DFT results

[DFT-r2SCAN] Pd₃Sb₂(010) slab in Ibam, 10.9 Å slab: work function Φ = 4.58 eV
[r²SCAN+SOC] Hf₄GaSnN₂(112̄0) slab in P6̄m2, 4.8 Å slab: work function Φ = 3.48 eV
[DFT-PBEsol] Pd4CuIn in C2/m, (110) surface, 10.4 Å film: work function Φ = 4.82 eV
[mBEEF] NbSe₄(100) slab in P4/mcc, 17.6 Å slab: work function Φ = 5.69 eV
[vdW-DF-C09] Co2PtNi8 in C2/m, (001) surface, 10.7 Å film: work function Φ = 3.95 eV
[DFT-PBEsol] YSi2, (10-11) film, about 8 Å thick: work function Φ = 4.14 eV
[DFT-HSE06] Fe₄Co₃, film with its surfaces parallel to the (001) planes, film thickness ~10 Å, {100}-oriented with respect to the parent cubic axes: work function Φ = 3.69 eV
[r²SCAN+D3(BJ)] Sc₂ZnN(001) slab in Cmcm, 4.4 Å slab: work function Φ = 3.02 eV
[DFT-HSE06] Ta2NbAl2 in P4/mbm, (100) surface, 13.9 Å film: work function Φ = 4.33 eV
[BLYP] CoNi₂Al₂, film with its surfaces parallel to the (001) planes, film thickness ~7 Å, plane indexed on the ordered lattice: work function Φ = 4.51 eV
[DFT-HSE06] ZrMnGe₂(100) slab in P4/nmm, 11.2 Å slab: work function Φ = 4.30 eV
[HISS] Co₄ZnGa₃(110) slab in P4/mmm, 6.0 Å slab (remark: doubtful): work function Φ = 4.35 eV